DFT results

crystal; system; method; remark; change in specific resistance relative to the clean grain boundary [fΩ m²]; specific resistance (resistance × area) [fΩ m²]; ⟨R⟩, average electron reflection probability [%]; area-normalised Landauer conductance, G/A [×10¹⁵ S/m²]
B-doped Σ3 (111)[1-10] coherent twin grain boundary of fcc Ir; interstitial solute, 3.12×10¹⁴ atoms/cm²; LAK + Landauer transport; "the same calculation in r2SCAN missed its lab check on pure metals' clean boundaries; the solute hardly binds there; the solute's site lies off the boundary plane; may not be converged"; 0.0787; 0.178; 24.9; 1.396
Σ11 (113)[1-10] symmetric tilt grain boundary of CaF2-structured CoSi2 with substitutional Ta on Co sites; solute coverage of 2.13 nm⁻²; LAK + Landauer transport; "the same calculation in r2SCAN missed its lab check on pure metals' clean boundaries; may not be converged"; 0.56; 2.63; 67.6; 0.2575
Cu at the (11-23)[1-100] symmetric tilt grain boundary in hcp Ru; substituting for Ru, 3.63 solute atoms per nm²; r2SCAN + Landauer transport; "this method missed its lab check on pure metals' clean boundaries; may not be converged"; -0.018; 0.631; 52.4; 0.8293
Cu substituting for Al at the Σ5 (310)[001] symmetric tilt grain boundary in CsCl-type NiAl; 1.29 solute atoms per nm²; LAK + Landauer transport; "the same calculation in r2SCAN missed its lab check on pure metals' clean boundaries; may not be converged"; -0.034; 0.561; 35.9; 0.6400